Calculated properties

Crystal  Space group  System  Method  Remark  Result
CuAlSiSe4  I-4  temperature: 300  Boltzmann equation in the hybrid HSE06  -  direction-averaged lattice thermal conductivity κ_lat at 300 K from the HSE06 phonon BTE 5.12 W/(m K); lowest directional lattice thermal conductivity at 300 K from the Boltzmann transport equation with HSE06 4.60 W/(m K); lattice thermal conductivity anisotropy ratio κ_max/κ_min at 300 K (BTE, HSE06) 1.34; mean frequency-normalised phonon linewidth at 300 K from HSE06 Boltzmann transport 1.64 %
SiSeS  P21/c  temperature: 300  Boltzmann equation in the hybrid HSE06+D3  -  direction-averaged lattice thermal conductivity κ_lat at 300 K from the HSE06 phonon BTE 3.50 W/(m K); lowest directional lattice thermal conductivity at 300 K from the Boltzmann transport equation with HSE06 1.03 W/(m K); lattice thermal conductivity anisotropy ratio κ_max/κ_min at 300 K (BTE, HSE06) 6.12; mean frequency-normalised phonon linewidth at 300 K from HSE06 Boltzmann transport 0.92 %; fractional contribution of the wave-like channel to κph at T = 300 K (BTE, HSE06 force constants) 2.03 %
AgV2O6  P-1  temperature: 300  Boltzmann equation in the hybrid HSE06  without scattering by spins  direction-averaged lattice thermal conductivity κ_lat at 300 K from the HSE06 phonon BTE 3.88 W/(m K); lowest directional lattice thermal conductivity at 300 K from the Boltzmann transport equation with HSE06 1.93 W/(m K); lattice thermal conductivity anisotropy ratio κ_max/κ_min at 300 K (BTE, HSE06) 3.07
LaWN3  R3c  temperature: 300  Boltzmann equation in the hybrid HSE06  -  direction-averaged lattice thermal conductivity κ_lat at 300 K from the HSE06 phonon BTE 7.37 W/(m K); lowest directional lattice thermal conductivity at 300 K from the Boltzmann transport equation with HSE06 6.65 W/(m K); lattice thermal conductivity anisotropy ratio κ_max/κ_min at 300 K (BTE, HSE06) 1.16; mean frequency-normalised phonon linewidth at 300 K from HSE06 Boltzmann transport 1.94 %; fractional contribution of the wave-like channel to κph at T = 300 K (BTE, HSE06 force constants) 6.97 %